When Y2MnCo2 [Immm] is calculated with r²SCAN, the shear modulus is 33 GPa and the Young's modulus is 87 GPa.